Relaxed structures from a DFT study of the aqueous cleavage of the Sn-O bond of Sn(OH)3-OSn(OH)2CH3 (a cluster model of a tin-oxo resist) by HF; 3 further explicit waters

They can include metastable forms and fragments. Learned potentials proposed many of the starting structures.

The products' complex (1 C, 1 F, 15 H, 9 O and 2 Sn atoms, singlet), relaxed in B3LYP-D4 in a continuum of water:
28
pbc="F F F"
C -3.596 1.129 -1.806
Sn -1.51 0.993 -1.439
O -0.716 2.002 -3.033
O -0.46 2.123 -0.108
O -0.422 -0.692 -1.786
Sn 1.909 -0.759 1.631
O 0.016 -0.201 2.145
O 3.682 -0.981 0.675
O 1.81 1.033 0.384
F 2.704 0.377 3.102
O 0.947 -1.889 0.005
O 1.914 -2.501 2.677
O -1.991 -0.192 0.511
H -4.031 1.79 -1.044
H -4.024 0.121 -1.728
H -3.742 1.544 -2.812
H 0.237 2.149 -2.933
H -0.902 2.178 0.755
H -0.235 -0.624 2.981
H 4.112 -1.796 0.98
H 0.898 1.466 0.197
H 1.581 -2.442 -0.482
H 0.407 -1.374 -0.705
H 2.274 0.961 -0.466
H 2.542 -2.453 3.415
H -2.287 -1.102 0.349
H -1.201 -0.252 1.147
H 0.085 -0.608 -2.611

The reactants' complex (1 C, 1 F, 15 H, 9 O and 2 Sn atoms, singlet), relaxed in B3LYP-D4 in a continuum of water:
28
pbc="F F F"
C 2.389 2.616 1.209
Sn 1.31 0.947 0.481
O 2.107 -0.874 0.091
O 1.678 1.28 -1.736
O -0.62 0.88 0.109
Sn -1.591 -0.462 -1.043
O -2.624 -1.989 -1.877
O -0.23 -2.087 -0.208
O -0.258 -0.164 -2.595
F -0.809 -1.815 2.306
O -3.063 0.809 -1.608
O -2.688 -0.89 0.896
O 0.921 0.001 2.482
H 2.328 3.413 0.458
H 3.428 2.295 1.361
H 1.93 2.924 2.157
H 2.675 -0.848 -0.696
H 1.559 2.198 -2.032
H -2.156 -2.827 -1.739
H 0.723 -1.777 -0.223
H -0.074 -0.967 -3.107
H -2.903 1.693 -1.244
H -3.383 -1.561 0.792
H 0.953 0.721 -2.201
H -2.032 -1.257 1.577
H 0.207 -0.732 2.452
H 0.641 0.633 3.165
H -0.418 -2.161 0.772
